First-principles data

KAgH3 [I4/mmm]
functional: r²SCAN
ΔE_f: 0.0 eV/atom

CuHg2ScSe4 [I-4]
functional: LDA
remark: doubtful: it includes the strain energy of another functional's geometry
ΔE_f: -0.6 eV/atom

Nb5Ru [P4/mmm]
functional: rVV10
ΔE_f: -0.1 eV/atom

CaRu2SiP [I4mm]
functional: GGA-PBEsol
ΔE_f: -0.9 eV/atom

Zn4SnGeO8 [F-43m]
functional: LDA
remark: doubtful: it includes the strain energy of another functional's geometry
ΔE_f: -1.7 eV/atom

CuGaC4P4 [P-43m]
functional: r²SCAN
ΔE_f: 1.1 eV/atom

Zr2InC MAX phase [P63/mmc]
functional: optB86b-vdW
ΔE_f: -0.8 eV/atom

AlGaB2Sb3As [Pm]
functional: GGA-PBEsol
ΔE_f: 0.2 eV/atom

NaLiMgS2 [I-4m2]
functional: PET-OMAD-S (machine-learned potential)
ΔE_f: -1.2 eV/atom

BaAgZnGa2 [I-4m2]
functional: PET-MAD-S 1.6 (machine-learned potential)
ΔE_f: -0.4 eV/atom

Ba2Ga2Al2Se3S5 [P1]
functional: GGA-PBEsol
ΔE_f: -1.3 eV/atom

IrIn2 [C2/m]
functional: r2SCAN+SOC
remark: doubtful: it includes the strain energy of another functional's geometry
ΔE_f: -0.2 eV/atom

NbPd6Ga [P4/mmm]
functional: LDA
remark: doubtful: it includes the strain energy of another functional's geometry
ΔE_f: -0.5 eV/atom

Tl2HSBr [P2_1/m]
functional: LDA
ΔE_f: -0.6 eV/atom

Mg2SnGeN4 [Pmn2_1]
functional: LDA
ΔE_f: -0.8 eV/atom

KMg2Cd2As3 [R-3m]
functional: HSE
remark: doubtful: it includes the strain energy of another functional's geometry
ΔE_f: -0.6 eV/atom

CaYNO [P4/mmm]
functional: TPSS
ΔE_f: -2.4 eV/atom

PtAu [Pmmn]
functional: r²SCAN
ΔE_f: 0.1 eV/atom

Pt2NiCuAl2 [R3m]
functional: r2SCAN+rVV10
ΔE_f: -0.4 eV/atom

TiBiS2 [P-6m2]
functional: TM
ΔE_f: -1.0 eV/atom

TiIr2 [Cmmm]
functional: LDA
ΔE_f: -0.8 eV/atom

KCdTlCl6 [P312]
functional: r2SCAN+SOC
ΔE_f: -1.4 eV/atom

RbCsTe [P4/nmm]
functional: SevenNet-0 (machine-learned potential)
ΔE_f: -1.0 eV/atom

Ru2Ni [P-62m]
functional: HSE
remark: doubtful: it includes the strain energy of another functional's geometry
ΔE_f: 0.2 eV/atom

Sc6Bi2PS3 [C2/m]
functional: r²SCAN
ΔE_f: -1.6 eV/atom

HgWN2 [P6_3/mmc]
functional: LDA
remark: doubtful: it includes the strain energy of another functional's geometry
ΔE_f: -0.5 eV/atom

Mg2Ga2Se3Te2 [P-3m1]
functional: r2SCAN+D3(BJ)
ΔE_f: -0.9 eV/atom

TaHf3C4 [Pm-3m]
functional: WC
ΔE_f: -1.0 eV/atom

Sr2ZnCd3Pb2Si2 [C2]
functional: r2SCAN+SOC
remark: doubtful: it includes the strain energy of another functional's geometry
ΔE_f: -0.2 eV/atom

ZnIn2SiO6 [R3]
functional: MACE-MPA-0+D3(BJ) (machine-learned potential)
ΔE_f: -2.0 eV/atom

Ta3OsRu2Fe3Zn3 [Imm2]
functional: HSE
remark: doubtful
ΔE_f: -0.1 eV/atom

Zr2C [P-31m]
functional: GGA-PBEsol
ΔE_f: -0.6 eV/atom